transition-state theory on rev-vdW-DF2//r2SCAN+rVV10 predicts that the etch step (*O)SiF3 + CF4(g) → *OCF3 + SiF4(g) (CF4 breaking the last Si-O back bond; once the site has reacted with 2 HF) on α-cristobalite SiO₂(101) with a surface F concentration of 4.9 × 10¹⁴ atoms/cm² (periodic slab with a lateral area of 1.63 nm²) (remark: r2SCAN+rVV10 missed its lab check on barriers) has a log10 of the rate of crossing the barrier in s⁻¹ (from the gas at 1 Torr, per free site, 25 °C) of -56.1, a log10 of the rate of crossing the barrier in s⁻¹ (from the gas at 1 Torr, per free site, 250 °C) of -31.5, a log10 of the rate of crossing the barrier in s⁻¹ (from the gas at 1 Torr, per free site, 600 °C) of -18.3 and a log10 of the rate constant of crossing the barrier in s⁻¹ (from the adsorbed state, 25 °C) of -47.0.
transition-state theory on rev-vdW-DF2//r2SCAN+rVV10 predicts that the reaction H(g) + Cl* → HCl(g) (abstraction by a radical) at a surface Si atom on Cl/Si(001)-(2×1) with ε∥ = +1.5% (2.44 nm² slab cell) (remark: r2SCAN+rVV10 missed its lab check on barriers) has a log10 of the rate of crossing the barrier in s⁻¹ (from the gas at 1 Torr, per free site, 400 °C) of 5.4 and a log10 of the rate of crossing the barrier in s⁻¹ (from the gas at 1 Torr, per free site, 600 °C) of 5.6.